Calculations on one N2 molecule in amorphous Sc2O3 (at one cell's lowest site, centred 2.39 Å from the nearest atom of the undisturbed glass, closest contact N to Sc 2.44 Å) with r2SCAN on r2SCAN+rVV10 geometries (remark: not checked against measurements; a learned potential made the glass; for the intact gas, which may also react with the glass) yield an insertion energy (from the gas phase, negative when bound) of 1.43 eV.
Calculations on the (B_Si + B_Si) complex in zircon-type hafnium(IV) silicate (charge -1, spin 1/2, about C1 symmetry, nucleus: B with 4 O at 1.50 to 1.51 Å, part of the defect, 3.53 Å from the atom with the most spin) with HSE06 (remark: this charge is never the stable one; in a test radical the isotropic part was over 25% off the all-electron value) yield a principal ¹¹B hyperfine coupling constant of smallest magnitude of 0.35 MHz, a ¹¹B principal hyperfine component A2 (intermediate in magnitude) of -1.11 MHz, a largest-magnitude principal value of the ¹¹B hyperfine tensor of -1.40 MHz and a core spin-polarisation contribution to the ¹¹B Fermi contact term of 0.07 MHz.
With r2SCAN, we obtain for an O atom (bonded to 4 Zn; 3.42 Å from the defect) at an O vacancy (charge +2; the missing O was bonded to 2 In and 2 Zn; nearest metals In at 2.2 Å, Zn at 2.2 Å, In at 2.3 Å, Zn at 2.8 Å and Zn at 3.4 Å) in amorphous In-Zn oxide (In:Zn = 1:2) (remark: not checked against measurements; a learned potential made the glass; without the cell's charged background, about 0.2 eV higher per unit of positive charge; with the core hole its sign may differ) an initial-state chemical shift of the O 1s binding energy from its mean in the defect-free film of -0.21 eV and a defect-induced initial-state shift in the O 1s binding energy of the same atom of -0.03 eV.
With r2SCAN+rVV10, we obtain for an individual zirconium adatom on the surface of monolayer 1T-SnS₂ (remark: may depend on the cell and k-mesh) a nearest-neighbor S distance at the lowest-energy site of 2.40 Å, a height above the topmost atom of the clean surface at the most stable adsorption site of 0.73 Å, a Bader charge at the lowest-energy site of 1.80 e and a magnitude of the adatom's Hirshfeld magnetic moment (spin only) at the lowest-energy site of 0.10 μ_B.
Calculations on a Zn atom (bonded to 5 O at 1.96 to 2.19 Å) in a-InZnO (In:Zn = 2:1) (no defects, quench #4) with r2SCAN (remark: such values missed their lab check; a learned potential made the glass) yield a ⁶⁷Zn NMR quadrupolar coupling parameter C_Q of -18.2 MHz and an EFG asymmetry parameter η of 0.88.
With rev-vdW-DF2, we obtain for CO adlayer on Al-terminated Ni₂Al₃(101̄1) (1.21 nm² surface supercell) (remark: lies above a mixture of thinner and denser layers in rev-vdW-DF2) a work function at an adsorbate density of 8.3 nm⁻² of 4.87 eV and a mean net charge per adsorbate from Bader analysis, coverage 8.3 per nm² of -0.73 e.
With r2SCAN, we obtain for the (Sc_Hf + Hᵢ) complex in hafnium(IV) oxide (HfO₂) (Pca2₁) (charge 0, C1 symmetry, local vibrational mode: the 3rd highest of 3, a bend or wag of H across its bond to O) (remark: may lie within the host's longitudinal optical band) a fraction of the mode's kinetic energy localized on the defect's H atom of 0.66 and a mode kinetic energy fraction on O at 0.97 Å from the defect's H of 0.07.
Calculations on the second transition state in the aqueous cleavage of the Si-C bond of Si(OSiH3)(OH)2-CH3 (a cluster model of a low-k organosilicate) by OH⁻ with N(CH3)4⁺ (3 further explicit waters, etchant at 1 mol/L, its parts already together, associative path; at this point: Si-C breaks and H transfer) with ωB97M-V/SMD//B3LYP-D4 yield a WBI of the Si–C bond to the leaving group of 0.20, an IAO net charge q(Si) of the central atom of 1.87 e and a charge of the departing C atom in the intrinsic atomic orbital basis of -1.04 e.
With RPBE + transition-state theory with a kT/h prefactor, we obtain for V_O near the nitrided SiO₂/polar-face 4H-SiC interface (0.4 Å into the amorphous SiO2 from interface 1, the Si face, (0001), of 4H-SiC against nitrided SiO2, total charge 0, reaction: Si-Si + HF → Si-F + H-Si) (remark: one path at one site in one model; may include a change elsewhere in the stack; not checked against measurements) a log10(kf/s⁻¹) with zero-point energy correction at 125 °C of 0.6, a log10(kf/s⁻¹) with zero-point energy correction at 400 °C of 5.9, a zero-point-corrected log10 of the reverse reaction rate in s⁻¹ at 125 °C of -11.5 and a zero-point-corrected log10 of the reverse reaction rate in s⁻¹ at 400 °C of -1.3.
With LAK on r2SCAN geometries, we obtain for CdTe (F-43m) with I on 3.12% of the Te sites (4.5×10²⁰ cm⁻³) (periodic array of neutral dopants, at the undoped r2SCAN+rVV10 lattice, no spin-orbit coupling) (remark: not checked against measurements; the sampled k-points may miss some valleys) a Fermi energy above the conduction band edge for jellium doping of the pure host to the same electron density of 0.967 eV.
With B2GP-PLYP-D3(BJ)//ωB97X-D3(BJ), we obtain for the gas-phase dissociative electron attachment e⁻ + ScH(iPr)2 → Sc(iPr)2 + H⁻ (remark: not checked against measurements) a 0 K thermochemical limit for the reaction of 2.72 eV.
Calculations on the step HCOOH* → HCOO* + H* on DMBD-precovered Ru(0001) (1.3 DMBD/nm²) (1.59 nm² cell, dmbd: 2,3-dimethylbutadiene) with harmonic transition-state theory on r2SCAN+rVV10//rev-vdW-DF2 (remark: the same calculation in rev-vdW-DF2 missed its lab check on clean surfaces' barriers) yield a log10 of the forward rate constant in s⁻¹ at 200 °C of 12.5, a log10 of the forward rate constant in s⁻¹ at 300 °C of 12.6, a log10 of the forward rate constant in s⁻¹ at 400 °C of 12.7 and a log10(k_rev/s⁻¹) at 300 °C, per site at unit coverages of 1.1.